Relaxed structures from a DFT study of Pd at the Σ7 (111) twist grain boundary in fcc Cu

They can include metastable forms and reference structures, such as a clean host or a free molecule. Learned potentials proposed many of the starting structures, and made any amorphous part.

A periodic cell (Cu272Pd), relaxed in r2SCAN with the first 42 atoms held:
273
Lattice="10.0342 5.7932 0 -10.0342 5.7932 0 0.9193 1.8469 27.0566" pbc="T T T"
Cu -2.649 2.04 0.041
Cu -4.966 2.892 0.038
Cu 1.723 2.892 0.038
Cu -0.711 3.716 0.015
Cu 5.978 3.716 0.015
Cu -7.898 6.226 0.034
Cu -1.209 6.226 0.034
Cu 5.481 6.226 0.034
Cu -5.994 7.833 0.041
Cu 0.696 7.833 0.041
Cu -1.621 8.685 0.038
Cu 2.634 9.509 0.015
Cu -0.296 1.278 0.087
Cu -3.052 4.601 0.088
Cu 3.637 4.601 0.088
Cu -5.489 5.315 0.107
Cu 1.201 5.315 0.107
Cu 7.89 5.315 0.107
Cu -3.64 7.071 0.087
Cu 3.049 7.071 0.087
Cu 0.293 10.394 0.088
Cu 1.228 2.668 24.914
Cu -2.705 5.989 24.91
Cu 3.984 5.988 24.91
Cu -4.551 7.746 24.891
Cu 2.138 7.746 24.891
Cu 8.828 7.746 24.891
Cu -2.117 8.461 24.914
Cu 4.572 8.461 24.914
Cu 0.64 11.782 24.91
Cu 3.565 3.552 24.982
Cu -0.69 4.374 24.962
Cu -5.063 5.232 24.956
Cu 1.626 5.232 24.956
Cu -6.964 6.836 24.963
Cu -0.274 6.836 24.963
Cu 6.415 6.836 24.963
Cu 0.22 9.345 24.982
Cu 6.91 9.345 24.982
Cu -4.034 10.167 24.962
Cu 2.655 10.167 24.962
Cu -1.718 11.024 24.956
Cu 2.634 1.786 2.119
Cu 0.252 2.632 2.111
Cu -2.137 3.435 2.108
Cu 4.553 3.435 2.108
Cu -4.519 4.265 2.133
Cu 2.17 4.265 2.134
Cu -6.938 5.097 2.114
Cu -0.248 5.098 2.115
Cu 6.441 5.097 2.115
Cu -9.314 5.943 2.129
Cu -2.624 5.942 2.129
Cu 4.065 5.942 2.13
Cu 1.67 6.75 2.132
Cu -5.02 6.75 2.132
Cu 8.359 6.75 2.133
Cu -0.71 7.58 2.119
Cu 5.979 7.58 2.119
Cu -3.092 8.425 2.111
Cu 3.597 8.425 2.111
Cu 1.208 9.228 2.108
Cu -1.175 10.059 2.134
Cu 1.202 1.516 4.181
Cu -1.185 2.34 4.179
Cu -3.572 3.163 4.183
Cu 3.118 3.162 4.182
Cu -5.965 3.996 4.18
Cu 0.724 3.997 4.181
Cu -1.668 4.82 4.179
Cu 5.021 4.82 4.179
Cu -4.053 5.649 4.188
Cu 2.636 5.649 4.189
Cu 9.325 5.649 4.189
Cu -6.446 6.474 4.182
Cu 0.243 6.474 4.184
Cu 6.933 6.474 4.184
Cu -2.142 7.309 4.181
Cu 4.547 7.309 4.182
Cu -4.529 8.133 4.179
Cu 2.16 8.132 4.179
Cu -0.226 8.956 4.183
Cu -2.62 9.79 4.182
Cu 1.676 10.613 4.178
Cu -0.232 1.235 6.243
Cu 1.679 2.889 6.243
Cu -0.712 3.718 6.243
Cu -3.099 4.541 6.245
Cu 3.59 4.541 6.244
Cu -5.487 5.371 6.244
Cu 1.201 5.371 6.247
Cu 7.892 5.371 6.248
Cu -7.878 6.198 6.239
Cu -1.188 6.199 6.243
Cu 5.501 6.198 6.243
Cu -3.575 7.028 6.243
Cu 3.113 7.027 6.244
Cu -5.964 7.852 6.243
Cu 0.724 7.852 6.246
Cu 7.414 7.853 6.246
Cu -1.665 8.681 6.244
Cu 5.024 8.681 6.244
Cu -4.055 9.51 6.243
Cu 2.634 9.509 6.241
Cu 0.245 10.334 6.244
Cu 0.239 2.616 8.303
Cu -2.147 3.437 8.311
Cu 4.543 3.436 8.308
Cu -4.533 4.26 8.306
Cu 2.155 4.26 8.307
Cu -6.919 5.094 8.3
Cu -0.231 5.096 8.308
Cu 6.46 5.095 8.307
Cu -2.621 5.92 8.301
Cu 4.067 5.918 8.301
Cu -5.005 6.749 8.306
Cu 1.681 6.748 8.31
Cu 8.371 6.75 8.311
Cu -7.4 7.574 8.302
Cu -0.71 7.574 8.31
Cu 5.979 7.573 8.307
Cu -3.102 8.407 8.305
Cu 3.585 8.405 8.304
Cu 1.198 9.229 8.308
Cu -1.188 10.053 8.308
Cu 0.722 11.714 8.297
Cu 1.187 1.514 10.345
Cu 1.688 10.611 10.349
Cu -1.194 2.341 10.383
Cu -3.583 3.145 10.38
Cu 3.105 3.146 10.376
Cu 0.722 3.99 10.373
Cu -1.657 4.819 10.362
Cu 5.033 4.817 10.358
Cu -4.049 5.626 10.358
Cu 2.636 5.626 10.361
Cu -6.423 6.473 10.36
Cu 0.261 6.471 10.378
Cu 6.952 6.472 10.375
Cu -2.155 7.303 10.359
Cu 4.534 7.301 10.354
Cu -4.536 8.134 10.377
Cu 2.149 8.131 10.378
Cu -0.238 8.939 10.382
Cu -2.62 9.782 10.371
Cu 4.067 9.781 10.365
Cu -0.706 11.419 10.36
Cu -3.038 4.498 12.411
Cu 3.654 4.503 12.406
Cu -5.468 5.339 12.442
Cu -7.867 6.258 12.352
Cu -1.187 6.253 12.389
Cu 5.507 6.252 12.385
Cu -3.627 6.967 12.403
Cu 3.066 6.968 12.399
Cu 9.763 6.965 12.398
Cu 4.977 8.674 12.445
Cu -4.029 9.527 12.446
Cu 2.655 9.524 12.44
Cu 0.317 10.295 12.409
Cu 1.633 2.885 12.453
Cu -0.686 3.732 12.454
Cu 1.221 5.341 12.461
Cu 7.915 5.341 12.457
Cu -5.968 7.86 12.462
Cu 0.722 7.851 12.478
Cu 7.416 7.852 12.474
Cu -1.71 8.678 12.455
Cu -5.483 6.597 14.544
Cu 4.04 9.842 14.53
Cu 0.25 1.643 14.64
Cu 2.626 2.378 14.595
Cu -1.75 3.252 14.587
Cu 0.689 4.07 14.57
Cu 3.024 4.942 14.634
Cu -3.664 4.951 14.64
Cu 1.183 6.573 14.591
Cu 7.867 6.578 14.585
Cu -3.065 7.432 14.639
Cu 3.612 7.412 14.643
Cu -0.71 8.181 14.596
Cu 5.973 8.174 14.588
Cu -5.09 9.047 14.577
Cu 1.606 9.033 14.585
Cu -2.66 9.864 14.564
Cu -0.336 10.739 14.629
Cu 2.066 11.458 14.604
Cu -1.231 5.669 14.663
Cu 5.456 5.668 14.657
Cu -0.277 2.995 16.67
Cu 2.115 3.798 16.666
Cu -2.181 4.624 16.695
Cu 4.502 4.631 16.69
Pd -6.461 5.457 16.658
Cu 0.229 5.455 16.675
Cu 6.918 5.456 16.669
Cu -4.042 6.316 16.686
Cu 2.603 6.288 16.687
Cu 9.288 6.296 16.682
Cu -8.411 7.134 16.686
Cu -1.68 7.111 16.692
Cu 5.005 7.101 16.69
Cu 0.691 7.931 16.677
Cu 7.388 7.932 16.674
Cu -5.99 7.98 16.673
Cu 3.068 8.74 16.669
Cu -3.614 8.791 16.665
Cu -1.234 9.583 16.664
Cu 5.497 9.556 16.664
Cu 1.121 10.403 16.683
Cu 1.166 2.71 18.745
Cu 3.557 3.537 18.75
Cu -0.737 4.361 18.748
Cu 5.951 4.361 18.741
Cu 1.653 5.186 18.745
Cu -0.259 6.838 18.75
Cu 6.432 6.839 18.745
Cu -4.565 7.674 18.741
Cu 2.125 7.667 18.747
Cu 8.82 7.67 18.742
Cu -2.18 8.496 18.74
Cu 4.516 8.5 18.74
Cu 0.204 9.316 18.748
Cu -1.692 10.978 18.739
Cu 0.695 11.804 18.746
Cu -3.124 3.522 18.751
Cu -5.012 5.182 18.773
Cu -2.643 6.014 18.756
Cu 4.04 6.018 18.75
Cu -6.957 6.861 18.774
Cu 2.59 10.137 18.772
Cu -1.693 3.254 20.813
Cu 0.698 4.091 20.812
Cu -3.599 4.911 20.823
Cu 3.086 4.917 20.816
Cu -1.216 5.737 20.816
Cu 5.472 5.738 20.811
Cu -5.52 6.574 20.816
Cu 1.168 6.571 20.812
Cu 7.859 6.571 20.807
Cu -3.132 7.397 20.805
Cu 3.56 7.399 20.805
Cu 10.251 7.395 20.803
Cu -7.435 8.231 20.82
Cu -0.748 8.223 20.814
Cu 5.946 8.225 20.812
Cu 1.643 9.046 20.818
Cu -5.041 9.051 20.81
Cu -2.648 9.884 20.806
Cu 4.043 9.881 20.816
Cu -0.26 10.705 20.812
Cu 2.124 11.53 20.819
Cu -0.246 2.994 22.862
Cu 2.135 3.827 22.89
Cu -2.163 4.627 22.889
Cu 4.526 4.629 22.885
Cu 0.217 5.473 22.879
Cu 6.906 5.474 22.876
Cu -4.092 6.303 22.866
Cu 2.598 6.305 22.864
Cu -8.387 7.112 22.87
Cu -1.699 7.112 22.868
Cu 4.993 7.112 22.867
Cu -6.01 7.958 22.884
Cu 0.677 7.955 22.883
Cu 7.369 7.955 22.881
Cu -3.592 8.789 22.861
Cu 3.097 8.788 22.864
Cu -1.21 9.619 22.887
Cu 5.48 9.617 22.891
Cu 1.179 10.421 22.888
Cu 3.561 11.267 22.879
Cu -0.747 12.096 22.862

A periodic cell (Cu272Pd), relaxed in r2SCAN with the first 42 atoms held:
273
Lattice="10.0342 5.7932 0 -10.0342 5.7932 0 0.9193 1.8469 27.0566" pbc="T T T"
Cu -2.649 2.04 0.041
Cu -4.966 2.892 0.038
Cu 1.723 2.892 0.038
Cu -0.711 3.716 0.015
Cu 5.978 3.716 0.015
Cu -7.898 6.226 0.034
Cu -1.209 6.226 0.034
Cu 5.481 6.226 0.034
Cu -5.994 7.833 0.041
Cu 0.696 7.833 0.041
Cu -1.621 8.685 0.038
Cu 2.634 9.509 0.015
Cu -0.296 1.278 0.087
Cu -3.052 4.601 0.088
Cu 3.637 4.601 0.088
Cu -5.489 5.315 0.107
Cu 1.201 5.315 0.107
Cu 7.89 5.315 0.107
Cu -3.64 7.071 0.087
Cu 3.049 7.071 0.087
Cu 0.293 10.394 0.088
Cu 1.228 2.668 24.914
Cu -2.705 5.989 24.91
Cu 3.984 5.988 24.91
Cu -4.551 7.746 24.891
Cu 2.138 7.746 24.891
Cu 8.828 7.746 24.891
Cu -2.117 8.461 24.914
Cu 4.572 8.461 24.914
Cu 0.64 11.782 24.91
Cu 3.565 3.552 24.982
Cu -0.69 4.374 24.962
Cu -5.063 5.232 24.956
Cu 1.626 5.232 24.956
Cu -6.964 6.836 24.963
Cu -0.274 6.836 24.963
Cu 6.415 6.836 24.963
Cu 0.22 9.345 24.982
Cu 6.91 9.345 24.982
Cu -4.034 10.167 24.962
Cu 2.655 10.167 24.962
Cu -1.718 11.024 24.956
Cu 2.633 1.783 2.119
Cu 0.251 2.628 2.11
Cu -2.138 3.431 2.107
Cu 4.552 3.431 2.108
Cu -4.52 4.262 2.133
Cu 2.169 4.261 2.134
Cu -6.939 5.094 2.114
Cu -0.249 5.093 2.114
Cu 6.44 5.094 2.115
Cu -9.315 5.939 2.129
Cu -2.625 5.939 2.129
Cu 4.064 5.938 2.13
Cu -5.021 6.747 2.133
Cu 1.669 6.746 2.132
Cu 8.358 6.746 2.132
Cu -0.711 7.576 2.118
Cu 5.978 7.576 2.119
Cu -3.094 8.422 2.111
Cu 3.596 8.421 2.11
Cu 1.207 9.224 2.106
Cu -1.176 10.055 2.134
Cu 1.199 1.508 4.182
Cu -1.187 2.331 4.179
Cu -3.573 3.155 4.183
Cu 3.116 3.154 4.184
Cu -5.967 3.989 4.179
Cu 0.722 3.987 4.181
Cu -1.67 4.811 4.177
Cu 5.019 4.812 4.18
Cu -4.055 5.641 4.188
Cu 2.634 5.64 4.188
Cu 9.322 5.641 4.188
Cu -6.448 6.466 4.183
Cu 0.242 6.465 4.181
Cu 6.93 6.466 4.184
Cu -2.145 7.301 4.182
Cu 4.545 7.301 4.181
Cu -4.531 8.125 4.181
Cu 2.158 8.124 4.177
Cu -0.229 8.948 4.181
Cu -2.624 9.782 4.182
Cu 1.674 10.605 4.176
Cu -0.237 1.223 6.244
Cu 1.676 2.875 6.246
Cu -0.714 3.703 6.243
Cu -3.1 4.53 6.243
Cu 3.587 4.529 6.247
Cu -5.489 5.36 6.244
Cu 1.199 5.357 6.245
Cu 7.887 5.36 6.247
Cu -7.882 6.187 6.24
Cu -1.191 6.185 6.239
Cu 5.497 6.186 6.244
Cu -3.578 7.016 6.246
Cu 3.111 7.015 6.242
Cu -5.968 7.84 6.248
Cu 0.722 7.839 6.241
Cu 7.41 7.84 6.247
Cu -1.669 8.669 6.243
Cu 5.022 8.67 6.242
Cu -4.059 9.498 6.245
Cu 2.631 9.498 6.238
Cu 0.241 10.323 6.241
Cu 0.236 2.595 8.308
Cu -2.15 3.418 8.311
Cu 4.539 3.42 8.313
Cu -4.531 4.246 8.301
Cu 2.152 4.243 8.31
Cu -6.922 5.081 8.296
Cu -0.234 5.075 8.303
Cu 6.454 5.08 8.308
Cu -2.623 5.903 8.301
Cu 4.062 5.904 8.303
Cu -5.01 6.733 8.312
Cu 1.677 6.729 8.304
Cu 8.365 6.733 8.313
Cu -7.404 7.556 8.31
Cu -0.715 7.555 8.301
Cu 5.973 7.558 8.31
Cu -3.107 8.391 8.308
Cu 3.583 8.39 8.298
Cu 1.193 9.213 8.299
Cu -1.195 10.039 8.304
Cu 0.715 11.699 8.296
Cu 4.077 9.767 10.348
Cu 1.68 10.594 10.336
Cu 1.183 1.488 10.359
Cu -1.198 2.315 10.387
Cu -3.585 3.125 10.38
Cu 3.101 3.123 10.383
Cu 0.719 3.964 10.371
Cu -1.661 4.793 10.36
Cu 5.026 4.798 10.361
Cu -4.049 5.608 10.361
Cu 2.633 5.607 10.365
Cu 0.253 6.444 10.364
Cu -6.431 6.45 10.375
Cu 6.943 6.452 10.379
Cu -2.158 7.283 10.356
Cu 4.526 7.286 10.36
Cu -4.543 8.113 10.385
Cu 2.145 8.106 10.361
Cu -0.247 8.917 10.364
Cu -2.627 9.765 10.372
Cu -0.714 11.4 10.362
Cu -3.04 4.474 12.414
Cu 3.642 4.473 12.412
Cu -7.877 6.214 12.379
Cu -1.193 6.221 12.384
Cu 5.49 6.231 12.388
Cu -3.62 6.947 12.407
Cu 9.756 6.934 12.414
Cu 3.053 6.951 12.415
Cu 0.702 7.812 12.436
Cu -1.718 8.658 12.446
Cu 2.685 9.511 12.363
Cu 0.301 10.262 12.392
Cu 1.624 2.851 12.457
Cu -0.688 3.702 12.453
Cu -5.46 5.33 12.454
Cu 1.217 5.314 12.451
Cu 7.902 5.328 12.463
Cu -5.973 7.833 12.479
Cu 7.407 7.833 12.479
Cu 4.979 8.657 12.453
Cu -4.034 9.507 12.451
Cu 0.262 1.672 14.646
Cu 2.636 2.433 14.605
Cu -1.745 3.261 14.592
Cu 0.689 4.086 14.571
Cu -3.659 4.969 14.636
Cu 3.038 4.974 14.636
Cu 1.165 6.549 14.584
Cu -5.505 6.593 14.59
Cu 7.869 6.592 14.594
Cu -3.098 7.439 14.649
Cu -0.758 8.16 14.598
Cu 5.985 8.203 14.601
Cu -5.087 9.059 14.589
Pd 1.604 9.067 14.559
Cu -2.652 9.869 14.569
Cu 4.061 9.888 14.562
Cu -0.333 10.795 14.618
Cu -1.246 5.675 14.67
Cu 5.475 5.682 14.671
Cu 3.651 7.421 14.651
Cu 2.125 11.561 14.689
Cu -0.272 3.01 16.676
Cu 2.12 3.82 16.67
Cu -2.193 4.634 16.7
Cu 4.502 4.638 16.694
Cu -6.46 5.469 16.678
Cu 0.223 5.469 16.679
Cu 6.927 5.466 16.677
Cu -4.087 6.31 16.691
Cu 2.605 6.318 16.685
Cu 9.298 6.319 16.688
Cu -8.379 7.145 16.706
Cu -1.699 7.119 16.698
Cu 5.012 7.119 16.701
Cu 0.681 7.939 16.706
Cu -5.995 7.953 16.679
Cu 7.385 7.951 16.683
Cu -3.615 8.799 16.672
Cu 3.091 8.793 16.695
Cu -1.217 9.601 16.657
Cu 5.466 9.6 16.669
Cu 1.155 10.453 16.717
Cu 1.17 2.724 18.748
Cu 3.557 3.54 18.748
Cu -0.74 4.373 18.75
Cu 5.951 4.373 18.745
Cu -5.036 5.196 18.745
Cu 1.653 5.201 18.744
Cu -6.947 6.851 18.75
Cu -4.561 7.686 18.744
Cu 8.818 7.686 18.747
Cu -2.174 8.512 18.739
Cu 4.519 8.508 18.749
Cu -1.687 10.99 18.741
Cu -3.132 3.537 18.752
Cu -2.653 6.024 18.755
Cu 4.039 6.026 18.751
Cu -0.263 6.849 18.756
Cu 6.434 6.848 18.752
Cu 2.129 7.683 18.752
Cu 0.212 9.334 18.754
Cu 2.608 10.166 18.754
Cu 0.695 11.824 18.759
Cu -1.697 3.265 20.815
Cu 0.698 4.101 20.811
Cu -3.606 4.92 20.817
Cu 3.085 4.921 20.815
Cu -1.219 5.745 20.817
Cu 5.471 5.745 20.813
Cu -5.52 6.58 20.81
Cu 1.168 6.58 20.813
Cu 7.86 6.578 20.81
Cu -3.129 7.407 20.805
Cu 3.561 7.405 20.809
Cu 10.25 7.407 20.809
Cu -7.433 8.233 20.815
Cu -0.745 8.234 20.817
Cu 5.946 8.232 20.817
Cu -5.041 9.059 20.812
Cu 1.648 9.059 20.815
Cu -2.647 9.892 20.807
Cu 4.044 9.891 20.813
Cu -0.26 10.715 20.818
Cu 2.128 11.54 20.817
Cu -0.247 3 22.863
Cu 2.135 3.83 22.888
Cu -2.165 4.632 22.887
Cu 4.525 4.633 22.886
Cu 0.216 5.478 22.879
Cu 6.906 5.478 22.876
Cu -4.091 6.308 22.864
Cu 2.598 6.307 22.865
Cu -8.386 7.117 22.87
Cu -1.698 7.116 22.869
Cu 4.993 7.116 22.87
Cu -6.009 7.961 22.882
Cu 0.679 7.96 22.883
Cu 7.37 7.959 22.882
Cu -3.592 8.793 22.862
Cu 3.098 8.793 22.864
Cu -1.21 9.623 22.889
Cu 5.48 9.622 22.891
Cu 1.18 10.426 22.887
Cu 3.562 11.272 22.878
Cu -0.747 12.101 22.865

A periodic cell (Cu272Pd), relaxed in r2SCAN with the first 42 atoms held:
273
Lattice="10.0342 5.7932 0 -10.0342 5.7932 0 0.9193 1.8469 27.0566" pbc="T T T"
Cu -2.649 2.04 0.041
Cu -4.966 2.892 0.038
Cu 1.723 2.892 0.038
Cu -0.711 3.716 0.015
Cu 5.978 3.716 0.015
Cu -7.898 6.226 0.034
Cu -1.209 6.226 0.034
Cu 5.481 6.226 0.034
Cu -5.994 7.833 0.041
Cu 0.696 7.833 0.041
Cu -1.621 8.685 0.038
Cu 2.634 9.509 0.015
Cu -0.296 1.278 0.087
Cu -3.052 4.601 0.088
Cu 3.637 4.601 0.088
Cu -5.489 5.315 0.107
Cu 1.201 5.315 0.107
Cu 7.89 5.315 0.107
Cu -3.64 7.071 0.087
Cu 3.049 7.071 0.087
Cu 0.293 10.394 0.088
Cu 1.228 2.668 24.914
Cu -2.705 5.989 24.91
Cu 3.984 5.988 24.91
Cu -4.551 7.746 24.891
Cu 2.138 7.746 24.891
Cu 8.828 7.746 24.891
Cu -2.117 8.461 24.914
Cu 4.572 8.461 24.914
Cu 0.64 11.782 24.91
Cu 3.565 3.552 24.982
Cu -0.69 4.374 24.962
Cu -5.063 5.232 24.956
Cu 1.626 5.232 24.956
Cu -6.964 6.836 24.963
Cu -0.274 6.836 24.963
Cu 6.415 6.836 24.963
Cu 0.22 9.345 24.982
Cu 6.91 9.345 24.982
Cu -4.034 10.167 24.962
Cu 2.655 10.167 24.962
Cu -1.718 11.024 24.956
Cu 2.636 1.786 2.118
Cu 0.253 2.632 2.11
Cu -2.135 3.435 2.108
Cu 4.554 3.435 2.108
Cu -4.518 4.265 2.133
Cu 2.171 4.265 2.133
Cu -6.936 5.097 2.114
Cu -0.247 5.098 2.114
Cu 6.443 5.097 2.115
Cu -9.313 5.942 2.129
Cu -2.623 5.943 2.129
Cu 4.067 5.942 2.129
Cu 1.671 6.75 2.132
Cu -5.019 6.75 2.132
Cu 8.36 6.75 2.133
Cu -0.709 7.58 2.118
Cu 5.981 7.579 2.119
Cu -3.091 8.425 2.11
Cu 3.599 8.425 2.109
Cu 1.209 9.228 2.107
Cu -1.173 10.059 2.134
Cu 1.204 1.515 4.18
Cu -1.182 2.338 4.18
Cu -3.568 3.162 4.183
Cu 3.12 3.162 4.182
Cu -5.962 3.995 4.18
Cu 0.725 3.996 4.181
Cu -1.666 4.82 4.177
Cu 5.024 4.82 4.18
Cu -4.051 5.649 4.187
Cu 2.639 5.647 4.187
Cu 9.328 5.649 4.189
Cu -6.444 6.473 4.182
Cu 0.247 6.474 4.182
Cu 6.936 6.473 4.185
Cu -2.14 7.309 4.18
Cu 4.55 7.308 4.18
Cu -4.527 8.132 4.178
Cu 2.164 8.131 4.177
Cu -0.224 8.955 4.183
Cu -2.618 9.789 4.182
Cu 1.679 10.612 4.177
Cu -0.228 1.233 6.245
Cu 1.681 2.887 6.242
Cu -0.71 3.717 6.243
Cu -3.095 4.541 6.242
Cu 3.594 4.539 6.244
Cu -5.483 5.37 6.244
Cu 1.206 5.369 6.244
Cu 7.896 5.37 6.248
Cu -7.875 6.197 6.239
Cu -1.183 6.199 6.239
Cu 5.506 6.198 6.244
Cu -3.572 7.028 6.241
Cu 3.118 7.025 6.241
Cu -5.962 7.852 6.243
Cu 0.731 7.852 6.244
Cu 7.418 7.851 6.248
Cu -1.662 8.68 6.245
Cu 5.029 8.679 6.242
Cu -4.052 9.509 6.244
Cu 2.638 9.508 6.239
Cu 0.25 10.333 6.245
Cu 0.241 2.613 8.304
Cu -2.145 3.437 8.313
Cu 4.547 3.433 8.31
Cu -4.526 4.257 8.302
Cu 2.16 4.257 8.306
Cu -6.916 5.093 8.298
Cu -0.224 5.094 8.303
Cu 6.466 5.094 8.307
Cu -2.612 5.92 8.294
Cu 4.073 5.914 8.299
Cu -5.003 6.749 8.303
Cu 1.689 6.745 8.306
Cu 8.377 6.747 8.312
Cu -7.398 7.573 8.302
Cu -0.699 7.573 8.302
Cu 5.985 7.573 8.312
Cu -3.099 8.405 8.306
Cu 3.591 8.399 8.299
Cu 1.207 9.228 8.31
Cu -1.183 10.051 8.309
Cu 0.728 11.711 8.302
Cu -4.025 5.632 10.337
Cu -2.13 7.308 10.344
Cu 4.069 9.762 10.347
Cu 1.186 1.514 10.35
Cu -1.196 2.342 10.382
Cu -3.582 3.149 10.393
Cu 3.111 3.142 10.382
Cu 0.729 3.988 10.37
Cu -1.645 4.819 10.358
Cu 5.04 4.809 10.357
Cu 2.645 5.618 10.358
Cu -6.434 6.481 10.353
Cu 0.276 6.469 10.37
Cu 6.959 6.47 10.377
Cu 4.542 7.29 10.354
Cu -4.533 8.128 10.382
Cu 2.16 8.123 10.379
Cu -0.222 8.94 10.379
Cu -2.614 9.781 10.374
Cu 1.699 10.609 10.361
Cu -0.7 11.418 10.363
Cu -2.989 4.499 12.428
Cu 3.661 4.498 12.411
Cu 5.518 6.229 12.383
Cu -7.905 6.27 12.381
Cu -1.152 6.255 12.383
Cu 3.074 6.946 12.403
Cu -3.547 7.011 12.381
Cu 9.754 6.974 12.401
Cu 0.315 10.297 12.412
Cu 1.64 2.891 12.455
Cu -0.673 3.726 12.453
Pd -5.45 5.346 12.491
Cu 1.23 5.337 12.46
Cu 7.921 5.343 12.465
Cu 7.411 7.849 12.483
Cu -5.959 7.878 12.494
Cu 0.732 7.851 12.48
Cu 4.975 8.621 12.459
Cu -1.686 8.692 12.451
Cu -4.019 9.524 12.456
Cu 2.641 9.483 12.458
Cu 0.265 1.633 14.645
Cu 2.621 2.397 14.605
Cu -1.746 3.249 14.588
Cu 0.682 4.073 14.572
Cu 3.017 4.955 14.636
Cu 1.168 6.574 14.592
Cu 7.868 6.58 14.594
Cu -0.728 8.176 14.601
Cu 5.969 8.187 14.61
Cu 1.586 9.039 14.601
Cu -5.095 9.06 14.597
Cu 4.014 9.839 14.628
Cu -2.66 9.867 14.572
Cu -0.324 10.744 14.637
Cu -3.679 4.951 14.654
Cu -1.252 5.67 14.658
Cu 5.45 5.681 14.665
Cu -5.521 6.609 14.671
Cu -3.097 7.43 14.655
Cu 3.597 7.423 14.65
Cu 2.115 11.461 14.658
Cu -0.276 2.991 16.669
Cu 2.11 3.799 16.669
Cu -2.196 4.624 16.694
Cu 4.492 4.633 16.696
Cu -6.472 5.456 16.696
Cu 0.217 5.457 16.672
Cu 6.912 5.46 16.674
Cu -4.086 6.302 16.709
Cu 2.595 6.299 16.689
Cu 9.29 6.301 16.687
Cu -8.382 7.11 16.692
Cu -1.697 7.11 16.693
Cu 4.993 7.114 16.696
Cu 0.683 7.938 16.682
Cu 7.378 7.941 16.68
Cu -6.005 7.954 16.701
Cu -3.624 8.788 16.674
Cu 3.062 8.778 16.688
Cu -1.232 9.589 16.667
Cu 5.459 9.587 16.687
Cu 1.15 10.419 16.693
Cu 1.165 2.707 18.741
Cu -0.744 4.362 18.744
Cu 5.945 4.365 18.745
Cu 1.646 5.189 18.744
Cu -0.266 6.84 18.749
Cu 6.426 6.843 18.748
Cu 2.119 7.674 18.75
Cu 8.813 7.676 18.743
Cu -2.181 8.501 18.742
Cu 0.206 9.323 18.748
Cu -1.696 10.982 18.742
Cu -3.135 3.53 18.754
Cu 3.55 3.536 18.755
Cu -5.041 5.189 18.755
Cu -2.653 6.015 18.758
Cu 4.032 6.02 18.753
Cu -6.955 6.844 18.756
Cu -4.566 7.679 18.754
Cu 4.508 8.5 18.752
Cu 2.598 10.155 18.754
Cu 0.689 11.809 18.751
Cu -1.699 3.258 20.813
Cu 0.694 4.092 20.808
Cu -3.608 4.915 20.82
Cu 3.08 4.918 20.817
Cu -1.221 5.738 20.815
Cu 5.468 5.74 20.812
Cu -5.525 6.575 20.815
Cu 1.163 6.573 20.811
Cu 7.855 6.574 20.808
Cu -3.133 7.4 20.808
Cu 3.555 7.4 20.81
Cu 10.246 7.399 20.805
Cu -7.438 8.229 20.817
Cu -0.749 8.227 20.814
Cu 5.942 8.227 20.817
Cu -5.045 9.055 20.816
Cu 1.643 9.052 20.815
Cu -2.651 9.886 20.808
Cu 4.038 9.886 20.814
Cu -0.264 10.708 20.815
Cu 2.122 11.533 20.816
Cu -0.248 2.996 22.862
Cu 2.133 3.827 22.889
Cu -2.166 4.629 22.887
Cu 4.523 4.631 22.887
Cu 0.215 5.474 22.878
Cu 6.905 5.475 22.876
Cu -4.094 6.305 22.866
Cu 2.595 6.305 22.866
Cu -8.389 7.114 22.868
Cu -1.699 7.113 22.869
Cu 4.991 7.113 22.869
Cu -6.012 7.958 22.884
Cu 0.677 7.957 22.883
Cu 7.368 7.957 22.882
Cu -3.593 8.791 22.863
Cu 3.095 8.79 22.864
Cu -1.212 9.62 22.888
Cu 5.478 9.62 22.89
Cu 1.178 10.423 22.887
Cu 3.559 11.269 22.879
Cu -0.749 12.097 22.863
